At the transition-state theory on r2SCAN+rVV10 level, the reaction [S]* + Zr(NMe2)4 → NMe2* + [S]Zr(NMe2)3* (Zr(NMe2)4 = tetrakis(dimethylamido)zirconium) at a full inhibitor layer of butanethiol (bound by BuSH → C4H9* + S* + ½ H2; 2.7 per nm²) on bare W(110) (1.48 nm² cell, gas at 10 Pa) (remark: not checked against measurements; from a constrained structure, not a true saddle; with estimated vibrations) shows a log10 A (s⁻¹), reaction from the adsorbed state, 250 °C of 8.0 and a log10 of the surface reaction rate constant relative to the adsorbed state, k in s⁻¹, T = 250 °C of 1.3. At the transition-state theory on r2SCAN+rVV10 level, the reaction Ru(tmm)(CO)3 → Ru(tmm)(CO)2* + CO* (Ru(tmm)(CO)3 = tricarbonyl(trimethylenemethane)ruthenium) at a full inhibitor layer of 1-hexyne (bound by BuCCH → C6H9* + ½ H2; 6.3 per nm²), less one molecule per cell, on bare Ru(0001) (1.57 nm² cell, gas at 10 Pa) (remark: not checked against measurements; from a constrained structure, not a true saddle; other bonds change too; the top may be a constrained point on the way into the layer; with estimated vibrations) shows a log10 A (s⁻¹), reaction from the adsorbed state, 250 °C of 12.5 and a log10 of the surface reaction rate constant relative to the adsorbed state, k in s⁻¹, T = 250 °C of -19.1. According to transition-state theory on r2SCAN+rVV10, the reaction N-H* + HfCpCl3 → N-Hf(C5H5)Cl2* + HCl (HfCpCl3 = trichloro(cyclopentadienyl)hafnium) at a full inhibitor layer of acetylacetone (enol) (bound by Hacac + NH2* → C5H7O2* + NH3; 3.4 per nm²) on NH₂/NH-terminated amorphous Si₃N₄ (4.3 NH₂/nm², 4.3 NH/nm²) (1.16 nm² periodic slab, gas held at 10 Pa) (remark: not checked against measurements; from a constrained structure, not a true saddle; its edge-sharing tetrahedra may be unusually reactive; one patch of a glass that a learned potential made; the slab has a lower form; with estimated vibrations) has a log10 A (s⁻¹), reaction from the adsorbed state, 250 °C of 13.1 and a log10 of the surface reaction rate constant relative to the adsorbed state, k in s⁻¹, T = 250 °C of -45.8.